Ca2Rh4CuSb3 [P-4m2, tetragonal]
functional: r²SCAN
elastic constant (C11): 137 GPa
elastic constant (C12): 83.7 GPa
elastic constant (C13): 110 GPa
elastic constant (C33): 166 GPa
elastic constant (C44): 33.9 GPa
elastic constant (C66): 39.2 GPa

BiAlCrO6 [P42nm, tetragonal]
functional: r²SCAN
elastic constant (C11): 274 GPa
elastic constant (C12): 172 GPa
elastic constant (C13): 148 GPa
elastic constant (C33): 418 GPa
elastic constant (C44): 66.6 GPa
elastic constant (C66): 204 GPa

La2RhIn8 [P4/mmm, tetragonal]
functional: r²SCAN
elastic constant (C11): 119 GPa
elastic constant (C12): 39.2 GPa
elastic constant (C13): 39.4 GPa
elastic constant (C33): 113 GPa
elastic constant (C44): 35.3 GPa
elastic constant (C66): 37.5 GPa

ScTa6C3S6 [C2/m]
functional: r²SCAN
elastic constant (C11): 276 GPa
elastic constant (C12): 73.6 GPa
elastic constant (C13): 66.4 GPa
elastic constant (C22): 274 GPa
elastic constant (C23): 66.0 GPa
elastic constant (C33): 188 GPa

V2WMo2 [C2/m]
functional: r²SCAN
elastic constant (C11): 343 GPa
elastic constant (C12): 218 GPa
elastic constant (C13): 183 GPa
elastic constant (C22): 376 GPa
elastic constant (C23): 163 GPa
elastic constant (C33): 415 GPa

Y2CoRhO6 [P21/c, monoclinic]
functional: r2SCAN+U
elastic constant (C44): 106 GPa
elastic constant (C55): 67.6 GPa
elastic constant (C66): 133 GPa
elastic constant (C15): 9.5 GPa
elastic constant (C25): 9.1 GPa
elastic constant (C35): -23.3 GPa

Na2In2SiS6 [Cc, monoclinic]
functional: r²SCAN
elastic constant (C11): 41.2 GPa
elastic constant (C12): 24.0 GPa
elastic constant (C13): 19.4 GPa
elastic constant (C22): 30.2 GPa
elastic constant (C23): 13.3 GPa
elastic constant (C33): 44.5 GPa

MoPd5Zn4 [P4/mmm]
functional: r²SCAN
elastic constant (C11): 296 GPa
elastic constant (C12): 91.9 GPa
elastic constant (C13): 146 GPa
elastic constant (C33): 224 GPa
elastic constant (C44): 98.0 GPa
elastic constant (C66): 55.7 GPa

MgHfF6 [R-3, rhombohedral]
functional: r²SCAN
elastic constant (C15): -0.6 GPa

IrPd3Al4 [R3]
functional: r²SCAN
elastic constant (C11): 268 GPa
elastic constant (C12): 128 GPa
elastic constant (C13): 138 GPa
elastic constant (C33): 279 GPa
elastic constant (C44): 68.6 GPa
elastic constant (C14): 1.8 GPa

ZrAuZn11 [C2/m]
functional: r²SCAN
elastic constant (C44): 80.0 GPa
elastic constant (C55): 67.2 GPa
elastic constant (C66): 64.0 GPa
elastic constant (C15): 2.2 GPa
elastic constant (C25): 1.2 GPa
elastic constant (C35): 3.1 GPa

Cu2NiSnS4 [P1]
functional: r²SCAN
elastic constant (C45): 1.8 GPa
elastic constant (C46): -2.7 GPa
elastic constant (C56): 11.0 GPa

Cs3ZnI5 [Pnma, orthorhombic]
functional: r2SCAN+rVV10
elastic constant (C11): 18.1 GPa
elastic constant (C12): 9.4 GPa
elastic constant (C13): 8.6 GPa
elastic constant (C22): 26.8 GPa
elastic constant (C23): 6.6 GPa
elastic constant (C33): 16.8 GPa

O3-type NaTiS2
functional: r²SCAN
elastic constant (C11): 137 GPa
elastic constant (C12): 31.6 GPa
elastic constant (C13): 33.9 GPa
elastic constant (C33): 106 GPa
elastic constant (C44): 39.7 GPa
elastic constant (C14): 12.6 GPa

Sr2TeS [P4/mmm, tetragonal]
functional: r2SCAN+rVV10
elastic constant (C11): 78.6 GPa
elastic constant (C12): 36.7 GPa
elastic constant (C13): 13.2 GPa
elastic constant (C33): 103 GPa
elastic constant (C44): 19.9 GPa
elastic constant (C66): 44.7 GPa

TaReSi [Ima2, orthorhombic]
functional: r²SCAN
elastic constant (C11): 325 GPa
elastic constant (C12): 231 GPa
elastic constant (C13): 212 GPa
elastic constant (C22): 446 GPa
elastic constant (C23): 175 GPa
elastic constant (C33): 475 GPa